DFT results

Formula, Space group, Theory, Harmonic average of the effective mass of holes over crystal directions [m_e]
WCr₃O₁₂, "Pm, no. 6", WC, 2.338